Task: estimate the HSE result for the point defect O$_{i}$ in periclase (magnesia) (charge +1, spin 1/2, about C2h symmetry, nucleus: Mg with 6 O at 1.94 to 2.17 Å, 1.95 Å from the atom with the most spin, mean of 4 alike) (remark: the isotropic part lacks core polarization).
Answer: principal ²⁵Mg hyperfine value (smallest in size) 0.77 MHz, principal ²⁵Mg hyperfine value (middle in size) 1.59 MHz and principal ²⁵Mg hyperfine value (largest in size) 1.65 MHz

Q: What does HSE give for Mg on Si's site next to interstitial H in 4H-SiC in P63mc (4H polytype, charge 0, spin 1/2, on the quasi-cubic site of Si, about C1 symmetry, nucleus: Mg with 1 H at 1.75 Å and 5 C at 2.00 to 2.60 Å, part of the defect, 2.07 Å from the atom with the most spin) (remark: rough, as it's sensitive to the k-mesh; the isotropic part lacks core polarization)?
A: The principal ²⁵Mg hyperfine value (smallest in size) is -1.10 MHz, the principal ²⁵Mg hyperfine value (middle in size) is 11.0 MHz and the principal ²⁵Mg hyperfine value (largest in size) is 11.1 MHz.